DFT results

Q: What does PBE give for ordered Ge₂.₅Si₀.₅N₄ (R3̄m) ((0001) biaxial strain, ε = -3%)?
A: The average of the two in-plane principal stresses (tension taken as positive) is -20.59 GPa.

Q: What does PBE give for β-germanium nitride (P6₃/m) (+1% biaxial strain parallel to (0001), zero out-of-plane strain)?
A: The average of the two in-plane principal stresses (tension taken as positive) is 4.189 GPa.

Task: estimate the PBE result for Ag₆InSn (P4/mmm) ((001) biaxial strain, ε = -1.5%).
Answer: average of the two in-plane principal stresses (tension taken as positive) -0.807 GPa

Task: estimate the PBEsol result for Sn4SeTe3 (P4/mmm) (-1.5% biaxial strain in the (001) plane).
Answer: average of the two in-plane principal stresses (tension taken as positive) -2.369 GPa

Task: estimate the PBEsol result for Ba₂SrPbO (P4/mmm) ((001) biaxial strain, ε = +1.2%).
Answer: average of the two in-plane principal stresses (tension taken as positive) 0.817 GPa

Task: estimate the PBEsol result for WTeMo₂O₁₂ (Cm) ((001) biaxial strain, ε = -1.5%).
Answer: average of the two in-plane principal stresses (tension taken as positive) -6.474 GPa

Q: What does PBE+D3(BJ) give for Hf₃V₂Se₁₀ (P3̄m1) ((0001) biaxial strain, ε = +3%)?
A: The average of the two in-plane principal stresses (tension taken as positive) is 4.454 GPa.

Task: estimate the PBE result for Cd₄SbB₃O₁₀ (Cm) ((010) biaxial strain, ε = -3%).
Answer: average of the two in-plane principal stresses (tension taken as positive) -5.078 GPa

Task: estimate the PBE result for ScIn₂GaO₆ (R3) (+3% biaxial strain parallel to (0001), zero out-of-plane strain).
Answer: average of the two in-plane principal stresses (tension taken as positive) 11.08 GPa

Q: What does r²SCAN give for CaLaAuSi₃ (Amm2) ((001) biaxial strain, ε = -1.5%)?
A: The average of the two in-plane principal stresses (tension taken as positive) is -2.305 GPa.

Task: estimate the PBE result for YSc₂InN₄ (I4̄m2) ((110) biaxial strain, ε = +2.4%).
Answer: average of the two in-plane principal stresses (tension taken as positive) 8.438 GPa

Q: What does r²SCAN give for CoPdSbAs (Pmm2) ((001) biaxial strain, ε = +2.4%)?
A: The average of the two in-plane principal stresses (tension taken as positive) is 3.810 GPa.

Task: estimate the PBEsol result for Te₁₁Se (C2) (+2% biaxial strain parallel to (001), zero out-of-plane strain).
Answer: average of the two in-plane principal stresses (tension taken as positive) 1.742 GPa

Q: What does PBEsol give for Ca₃In₂As₄ (Pnnm) (+3% biaxial strain parallel to (010), zero out-of-plane strain)?
A: The average of the two in-plane principal stresses (tension taken as positive) is 3.062 GPa.

Q: What does r²SCAN give for defect pyrochlore silver tantalate ((110) biaxial strain, ε = +2.4%)?
A: The average of the two in-plane principal stresses (tension taken as positive) is 6.123 GPa.

Task: estimate the PBEsol result for AuAg₃In (R3m) ((0001) biaxial strain, ε = +0.75%).
Answer: average of the two in-plane principal stresses (tension taken as positive) 0.942 GPa

Task: estimate the PBE result for rutile tin dioxide (P4₂/mnm) (+2.4% biaxial strain parallel to (110), zero out-of-plane strain).
Answer: average of the two in-plane principal stresses (tension taken as positive) 9.203 GPa

Task: estimate the PBE result for Cu₂InGaO₄ (P3̄m1) (+2.4% biaxial strain parallel to (0001), zero out-of-plane strain).
Answer: average of the two in-plane principal stresses (tension taken as positive) 5.450 GPa

Q: What does PBEsol give for Sn₂GeSeTe₂ (P3̄m1) ((0001) biaxial strain, ε = -0.8%)?
A: The average of the two in-plane principal stresses (tension taken as positive) is -0.567 GPa.

Q: What does r²SCAN give for Hf₃Nb₂O₁₀ (I4/mmm) (+2.4% biaxial strain parallel to (001), zero out-of-plane strain)?
A: The average of the two in-plane principal stresses (tension taken as positive) is 15.38 GPa.

Q: What does LAK give for Ga₃AsSb₂ (I4̄m2) ((001) biaxial strain, ε = +3%)?
A: The average of the two in-plane principal stresses (tension taken as positive) is 2.636 GPa.

Q: What does PBEsol give for Ge2SiN4 (Cc) (-1.5% biaxial strain in the (100) plane)?
A: The average of the two in-plane principal stresses (tension taken as positive) is -6.201 GPa.

Task: estimate the PBE result for Ba₂HgZnO₄ (P2) (+4.5% biaxial strain parallel to (100), zero out-of-plane strain).
Answer: average of the two in-plane principal stresses (tension taken as positive) 5.297 GPa

Q: What does PBEsol give for Zn₂HfSnO₆ (R3) ((0001) biaxial strain, ε = +1%) (remark: doubtful)?
A: The average of the two in-plane principal stresses (tension taken as positive) is 3.417 GPa.